Calculated properties

HSE06@PBE gives pyrite-type RuS2 a calculated Eg^dir of 1.999 eV. Experiment gives RuS2 (Pa-3) a smallest direct gap of 1.85 eV.

PBE0 gives tetragonal strontium zirconium titanium oxide Sr2ZrTiO6 (P4mm) a calculated Eg^dir of 4.570 eV.

PBE predicts that TiSi4C5 (R3m) (+2% biaxial strain in the (0001) plane) has a calculated Eg^dir of 1.534 eV.

GLLB-SC gives monoclinic Pb2Ge2Se3Te (Pm) a calculated Eg^dir of 1.002 eV.